Calculated properties

r²SCAN gives TiRhCu [C2/c, #15] a number of electrons in occupied 3d states per Ti atom of 2.8, a centre of gravity of the occupied Ti 3d states with respect to the Fermi energy of -2.36 eV, a number of electrons in occupied 4d states per Rh atom of 8.3, a centre of gravity of the occupied Rh 4d states with respect to the Fermi energy of -2.99 eV, a number of electrons in occupied 3d states per Cu atom of 9.7 and a centre of gravity of the occupied Cu 3d states with respect to the Fermi energy of -3.16 eV.
r²SCAN predicts that Ca5La [P-6m2] has an enthalpy of formation of 0.01 eV per atom.
r²SCAN gives Ag$_2$Au$_3$Ga$_2$ [C2/m, #12] an enthalpy of formation of -0.10 eV per atom.
r2SCAN+rVV10 gives BaCa2Te3 [P-3m1] a number of electrons in occupied 5p states per Ba atom of 6.0, a normalized first moment of the occupied Ba 5p projected density of states about the VBM of -12.84 eV, a number of electrons in occupied 5s states per Te atom of 1.8, a normalized first moment of the occupied Te 5s projected density of states about the VBM of -9.85 eV, a number of electrons in occupied 5p states per Te atom of 5.4 and a normalized first moment of the occupied Te 5p projected density of states about the VBM of -1.46 eV.
r²SCAN gives C40 TaSi2 [P6422] an average Bader volume of Ta of 13.8 Å³ and an average Bader volume of Si of 14.7 Å³.
r²SCAN gives CrRhIr3 [Cm] a Fermi-level density of states g(E$_F$) in the presence of SOC of 0.85 per eV per atom and a cohesion energy calculated with SO coupling of 5.72 eV per atom.
HSE predicts that Bi$_4$CoS$_7$ [C2/m, #12] has a calculated VBM–CBM gap of 1.69 eV.
r2SCAN+rVV10 gives TiF4 [I4/mmm] an energy offset between the first and second valence bands of 0.00 eV.